Calculated properties

CH3OH* → CH3* + OH* on Si-terminated tetragonal MoSi2(112) | rev-vdW-DF2 (remark: this method missed its lab check) | energy barrier for the surface reaction from the adsorbed initial state: 0.87 eV | transition-state level on the energy profile, with the gas-phase reactant as zero: 0.17 eV
(0001) surface of β-Si3N4 covered by 6.0 NH2 and 6.0 NH per nm², reaction N-SiH2Cl* + N2H4 → N-SiH2(NHNH2)* + HCl (co-reactant's ligand exchange; following N-H* + SiH2Cl2 → N-SiH2Cl* + HCl; the grafted Si is bonded to one NH of the surface), 1.50 nm² cell | r2SCAN+rVV10 (remark: this method missed its lab check on barriers; other bonds change too) | backward barrier from the adsorbed products: 0.61 eV | maximum uphill energy along the full pathway through desorption, from any state to any later one: 1.07 eV
amorphous Al2O3 with 7.2 OH per nm², reaction OH* + iPrOH → OiPr* + H2O (iPrOH = isopropanol), 1.11 nm² cell | ωB97M-V//r2SCAN+rVV10 (remark: not checked against measurements; one patch of a glass that a learned potential made; the slab has a lower form) | reaction energy with the products still adsorbed, referenced to the separated reactants: -0.69 eV | reaction energy to the fully separated products, referenced to the separated reactants: -0.14 eV | by-product desorption energy: 0.55 eV
H/Si(100)-(2×1) with H-Si-Si-H dimers, etch step (*Si)2(*SiH)SiH + H(g) → (*Si)(*SiH)SiH2 + *Si (H• breaking the Si-Si back bond; doped with P; P in place of a subsurface Si, two bonds from the site), 1.18 nm² cell | r2SCAN+rVV10 (remark: for very heavy doping, and the dopant's effect is uncertain by about 0.1 eV) | change in surface-normal dipole per cell with products adsorbed vs. the pre-reaction surface (outward positive): -0.20 e Å
the second transition state in the aqueous cleavage of the Si-N bond of Si(NH2)3-N(SiH3)2 (a cluster model of silicon nitride) by F⁻ with NH4⁺, 3 further explicit waters, etchant at 1 mol/L, its parts already together, associative path; at this point: H transfer | B3LYP-D4/C-PCM | Si–N_LG distance (LG: leaving group): 1.775 Å | imaginary frequency (absolute value): 644 cm⁻¹
initially bare amorphous HfO2, after replacing 7.5 O per nm² by S, reaction O(surface) + 1/2 S2(g) → S(surface) + 1/2 O2(g), 1.20 nm² cell | rev-vdW-DF2//r2SCAN+rVV10 (remark: not checked against measurements; a rebuilt layer, which a real surface needn't reach; one patch of a glass that a learned potential made; the slab may be too thin) | average reaction energy from zero to this coverage: 2.05 eV
a-SiO2 (free OH areal density 1.4 nm⁻²), one impact of a neutral 35 eV Ar atom, incident along the normal, aimed at a point 0.1 Å from the highest Si atom, on a line that passes 1.28 Å from O at the top and 1.96 Å from H 0.1 Å above the top, slab at 0 K | r2SCAN (remark: not checked against measurements; a longer run might end differently; one trajectory, not a mean; a learned potential made the glass) | permanent energy change of the relaxed substrate and any sputtered or scattered species at rest, referenced to the unbombarded substrate and free projectile: 3.06 eV
the gas-phase dissociative electron attachment e⁻ + NOI → NI⁻ (as loosely held pieces) + O | PBE0-D3(BJ)//ωB97X-D3(BJ) (remark: not checked against measurements) | 0 K thermochemical limit for the reaction: 4.09 eV
initially bare Ir(111), after adsorbing 11.8 F per nm², removal of one surface atom as IrF6(g), 0.76 nm² cell | rev-vdW-DF2//r2SCAN+rVV10 (remark: not checked against measurements; an upper bound) | ΔE_rem (minimum over sites found, any ligands supplied by the surface): 5.57 eV
O-covered TaSi2(10-12) surface with Si termination (atomic O adlayer), 1.53 nm² cell | RPBE//rev-vdW-DF2 (remark: not checked against measurements; the surface itself rearranges; lies above a mixture of thinner and denser layers in rev-vdW-DF2) | average formation energy per adsorbed species at 5.9 per square nanometre, relative to O2 in the gas phase: -3.24 eV | average formation energy per adsorbed species at 7.9 per square nanometre, relative to O2 in the gas phase: -3.20 eV | average formation energy per adsorbed species at 9.8 per square nanometre, relative to O2 in the gas phase: -3.24 eV | average formation energy per adsorbed species at 11.8 per square nanometre, relative to O2 in the gas phase: -3.22 eV | average formation energy per adsorbed species at 18.3 per square nanometre, relative to O2 in the gas phase: -3.16 eV
borophosphosilicate glass (BPSG) with 3 B and 2 P atoms per 14 Si atoms (Si28B6P4O75 cell), one NH3 molecule, at one cell's lowest site, centred 2.04 Å from the nearest atom of the undisturbed glass, closest contact N to B 1.61 Å | r2SCAN on r2SCAN+rVV10 geometries (remark: not checked against measurements; the glass is a bond-switching model) | insertion energy (from the gas phase, negative when bound): -1.23 eV
A-lanthanum sesquioxide, Zr_La, net spin 1 μB at charge 0 and 0 μB at charge -1 | HISS | mass-weighted lattice relaxation ΔQ between the 0 and -1 charge states: 2.62 amu^½ Å | max. atomic displacement, 0/-1: 0.10 Å
gas-phase dissociative electron attachment e⁻ + SiMe(OSiH3) → Si(OSiH3) + CH3⁻ | B2GP-PLYP-D3(BJ)//ωB97X-D3(BJ) (remark: not checked against measurements) | 0 K thermochemical limit for the reaction: 3.12 eV
gas-phase dissociative ionization e⁻ + ZrCl4(thf) → ZrCl4 + THF⁺ + 2 e⁻, thf: tetrahydrofuran | ωB97M-V//ωB97X-D3(BJ) (remark: not checked against measurements) | 0 K thermochemical limit for the reaction: 10.20 eV
H-covered AlN(0001), reaction H(g) + H* → H2(g) (abstraction by a radical) at a surface Al atom, H on three top atoms in four, 1.00 nm² cell | RPBE//r2SCAN+rVV10 (remark: r2SCAN+rVV10 missed its lab check on barriers; no saddle was found) | maximum uphill energy along the full pathway through desorption, from any state to any later one: 0.14 eV
gas-phase dissociative ionization e⁻ + GaH2(NEt2) → GaH(NEt2) + H⁺ + 2 e⁻ | CCSD(T)//ωB97X-D3(BJ) (remark: not checked against measurements) | 0 K thermochemical limit for the reaction: 17.10 eV
clean TiN(100), C atom (bonded to H, C and N, and to Ti of the surface; one of 2 alike) of intact adsorbed pyridine, coverage 0.86 per nm² | RPBE ΔSCF on r2SCAN+rVV10 geometries (remark: its lab check passed, but had no case like this) | binding energy E_b of the carbon 1s level with respect to the Fermi energy after calibration to one experimental line: 284.96 eV
bare Mo(110) surface, Cl atom (in Cl3Ti; bonded to Ti, and to 2 Mo of the surface; Cl-Ti 2.48 Å, Cl-surface Mo 2.61 Å) of the adsorbed product of the step TiCl4 → TiCl3* + Cl*, coverage 0.89 per nm² | RPBE ΔSCF on r2SCAN+rVV10 geometries (remark: not checked against measurements; the product may have lower forms) | Cl 2p3/2 core-level shift (CLS) from Cl bound to Ti in gas-phase TiCl4 after conversion to the vacuum scale by adding the adsorbate-free surface's work function: -1.82 eV
Hf0.5Zr0.5O2 (Pca2₁) doped with Ce at 9.38% of the cation sublattice, stress-free, one quasi-random Zr15Hf14Ce3O64 cell | r2SCAN+rVV10 (remark: not checked against measurements) | Hill-averaged bulk modulus: 216 GPa | G_H: 106 GPa
reaction Se(SiH3)2(g) + e⁻ → Se(SiH3)(g) + SiH3⁺(g) + 2e⁻ | CCSD(T)//ωB97X-D3(BJ) (remark: not checked against measurements) | 0 K thermochemical limit for the reaction: 11.34 eV
O vacancy near the amorphous SiO2/amorphous InGaZnO4 interface, 0.8 Å into the amorphous InGaZnO4 from interface 1, total charge 0, reaction: among the atoms of the O vacancy + H2, a step that breaks Ga-H, In-O, In-O, In-Si and O-H and forms Ga-H, In-O, In-O and Si-H | r2SCAN+rVV10 + transition-state theory with a kT/h prefactor (remark: one path at one site in one model; a more direct path may be much lower; not checked against measurements) | lg(k_f/s⁻¹), ZPE-corrected, at 125 °C: -2.8 | lg(k_f/s⁻¹), ZPE-corrected, at 400 °C: 3.8 | zero-point-corrected log10 of the reverse reaction rate in s⁻¹ at 125 °C: -6.9 | zero-point-corrected log10 of the reverse reaction rate in s⁻¹ at 400 °C: 1.4
short-circuited Mo(110)/wurtzite Al0.67Sc0.33N(0001)/Mo(110) capacitor, 8 cation planes thick, ordered alloy with zigzag chains of the rarer cation, bcc Mo strained to fit the film, abrupt single-domain model, with 1 N added for each outermost cation at its top interface, polarized toward the top interface, planes counted from the interface that the polarization points away from | r2SCAN+rVV10 (remark: not checked against measurements) | PDOS of cation plane 1 at the Fermi level: 0.040 per eV per cation | PDOS of cation plane 2 at the Fermi level: 0.0038 per eV per cation | PDOS of cation plane 3 at the Fermi level: 0.00049 per eV per cation | PDOS of cation plane 4 at the Fermi level: 5.9e-05 per eV per cation | PDOS of cation plane 5 at the Fermi level: 5.8e-05 per eV per cation | PDOS of cation plane 6 at the Fermi level: 0.00035 per eV per cation
the gas-phase dissociative ionization e⁻ + TaOF2 → TaF2⁺ + O + 2 e⁻ | PBE0-D3(BJ)//ωB97X-D3(BJ) (remark: not checked against measurements) | 0 K thermochemical limit for the reaction: 15.90 eV
wz-GaN:Ca,Sn with 8.33% Ca and 8.33% Sn as percentages of all cation sites, stress-free, one quasi-random Ga40Ca4Sn4N48 cell | r2SCAN+rVV10 | crystal volume per cation-sublattice site: 24.08 Å3 | c/a ratio: 1.617 | mean internal coordinate u: 0.3793